Calculations on CH3C(CH2)NC(CH3)NC(CH3)CH3 adsorbed on Ni-terminated δ-Ni2Si(100) (axes b < a < c) with rev-vdW-DF2 (remark: this method missed its lab check on binding energies) yield a ΔG_ads (harmonic approximation, 200 °C, 10 Pa) of -1.24 eV, a ΔG_ads (harmonic approximation, 300 °C, 10 Pa) of -0.89 eV and a ΔG_ads (harmonic approximation, 400 °C, 10 Pa) of -0.55 eV. Calculations on interstitial Ag in monoclinic HfO2 (P21/c) (in its lowest form at each charge) with HSE06 (remark: the supercell may bias an open shell's anisotropy; not checked against measurements) yield a defect level E(+3/+2) − E_v, hydrostatic strain with ΔV/V₀ = -1.5% of 1.082 eV, a defect level E(+3/+2) − E_v, hydrostatic strain with ΔV/V₀ = +1.5% of 1.118 eV, an ε(+3/+2) − E_VBM at -2% biaxial (001) strain of 1.064 eV, an ε(+3/+2) − E_VBM at +2% biaxial (001) strain of 1.176 eV, a defect level E(+3/+2) − E_v, uniaxially stressed along [100] to -1% strain of 1.090 eV and a defect level E(+3/+2) − E_v, uniaxially stressed along [100] to +1% strain of 1.095 eV.